Calculated properties

* Pca2_1 HfO2 (001) slab in vacuum (6 cation layers), polar direction [001], H2O taken up on top and bottom (4 each per 26 Å² cell), faces identified by the polarization of the freshly cut slab: r²SCAN+rVV10 (remark: this method missed its lab check; the film left that phase as it relaxed, and what it became depends on the search; rough, as the bare film leaves this phase) energy change from the bare film (per H2O taken up, negative if favorable) -1.197 eV
* free-standing (112) slab of tetragonal (P42/nmc) Hf0.5Zr0.5O2 with 8 cation layers, hkl for a 3.6 × 3.6 × 5.2 Å cell, Hf/Zr planes alternating, 1 × (O → 2 F) per face per 37 Å²: r²SCAN+rVV10 (remark: not checked against measurements; the film left that phase as it relaxed, and what it became depends on the search; rough, as the bare film leaves this phase) energy change from the bare film (per O replaced by 2 F, taking up HF and giving off H2O, negative if favorable) -3.220 eV
* Pca2_1 ZrO2 (001) slab in vacuum (6 cation layers), polar direction [001], HF taken up on top and bottom (1 each per 27 Å² cell), faces identified by the polarization of the freshly cut slab: PBEsol on r²SCAN+rVV10 geometries (remark: not checked against measurements; the film left that phase as it relaxed, and what it became depends on the search; rough, as the bare film leaves this phase) energy change from the bare film (per HF taken up, negative if favorable) -2.540 eV